Computed values

Q: What does r2SCAN give for BaPt2As2 in P4/nmm?
A: The calculated density is 10.68 g cm⁻³, the energy above the lowest-energy combination of other phases is 72 meV per atom, the cohesion energy is 4.67 eV/atom and the total DOS at the Fermi energy is 0.61 per eV per atom.

Q: What does HSE06 give for La3GaO6 in R-3?
A: The calculated smallest direct band-gap energy Eg,dir is 5.70 eV, the calculated density is 6.59 g cm⁻³ and the energy above the lowest-energy combination of other phases is 182 meV per atom.